[r2SCAN+U shifted to the HSE06 gap] CaZrV2O7 [C2]: computed absorption onset relative to the band gap = 0.20 eV, photon energy at which the direct absorption coefficient reaches 10 μm⁻¹ = 2.58 eV, direct contribution to the absorption coefficient at 589 nm = 0.00 per μm, maximum theoretical PV efficiency for a 0.5-micrometer-thick absorber (direct absorption only) = 10.4 %
[r2SCAN+rVV10 shifted to the HSE06 gap] tetragonal RbMg4AsP2 [P4/mmm]: computed absorption onset relative to the band gap = 0.62 eV, photon energy at which the direct absorption coefficient reaches 10 μm⁻¹ = 3.34 eV, direct contribution to the absorption coefficient at 589 nm = 0.00 per μm, maximum theoretical PV efficiency for a 0.5-micrometer-thick absorber (direct absorption only) = 10.0 %
[r2SCAN+rVV10 shifted to the HSE06 gap] monoclinic C10H12Cl2O4 [P21/c]: computed absorption onset relative to the band gap = 0.00 eV, photon energy at which the direct absorption coefficient reaches 10 μm⁻¹ = 3.52 eV, direct contribution to the absorption coefficient at 589 nm = 0.00 per μm, maximum theoretical PV efficiency for a 0.5-micrometer-thick absorber (direct absorption only) = 1.2 %
[r2SCAN+rVV10 shifted to the HSE06 gap] hexagonal Cs3AuO (caesium auride oxide) [P63/mmc]: computed absorption onset relative to the band gap = 0.12 eV, photon energy at which the direct absorption coefficient reaches 10 μm⁻¹ = 2.79 eV, direct contribution to the absorption coefficient at 589 nm = 0.00 per μm, maximum theoretical PV efficiency for a 0.5-micrometer-thick absorber (direct absorption only) = 11.3 %